Computed values

According to DFT-PBEsol, a (11-20) slab of Cd4S3Te (space group R3m) (film thickness 6.3 Å) has a valence band maximum below the vacuum level of 5.64 eV.

According to HSE06+D3, a sheet of PtS2Cl2 (space group C2/m) (4 layers) has a valence band maximum below the vacuum level of 7.39 eV.

At the DFT-HSE06 level, a (010) slab of LiTlZnSe2 (space group C2/m) (film thickness 8.3 Å) shows a valence band maximum below the vacuum level of 5.45 eV.

According to DFT-r2SCAN, the (110) surface of ZrNH (space group F-43m) (8.8 Å film) has a valence band maximum below the vacuum level of 4.57 eV.